DFT results

Task: estimate the DFT (PBEsol) result for a carbon atom occupying a nitrogen lattice site (next to 4 In) in AlIn$_4$N$_3$P$_2$ [R3m] (16.7% C).
Answer: density of states N(E) averaged over approximately E$_F$ ± 0.4 eV 0.145 states/eV per atom

Task: estimate the r2SCAN+SOC result for Pt$_{14}$RhW [P4/mmm].
Answer: density of states N(E) averaged over approximately E$_F$ ± 0.4 eV 1.112 states/eV per atom

Task: estimate the HSE06+D3 result for a nanosheet of ordered Hf$_{0.5}$Zr$_{0.5}$S$_2$ [C2/m] (2 layers).
Answer: electron affinity 5.06 eV

Q: What does DFT (PBEsol) give for RuCu8Al3 [P3m1]?
A: The density of states N(E) averaged over approximately E$_F$ ± 0.4 eV is 0.386 states/eV per atom.

Q: What does PET-OMat-S (machine-learned potential) give for a substitutional nickel dopant in hexagonal-diamond germanium [P6$_3$/mmc] (1 in 48)?
A: The substitution energy E$_{sub}$ is 1.21 eV.

Task: estimate the r2SCAN+SOC result for neutral antisite molybdenum on the hafnium sublattice in HfMoSi$_6$Ti [P2] (36-atom cell).
Answer: density of states N(E) averaged over approximately E$_F$ ± 0.4 eV 0.282 states/eV per atom

Q: What does hybrid DFT (HSE06) give for a neutral missing selenium atom (site 2 of 2) in Pb$_3$SSe$_2$ [P2$_1$/m] (24-atom cell, from the pure elements) (remark: doubtful: it includes the strain energy of another functional's geometry)?
A: The E$_f$ is 2.48 eV.

Q: What does HSEsol give for Ca$_2$MoO$_5$(1 0 0) surface [C2] (4.3 Å film)?
A: The IP is 5.72 eV.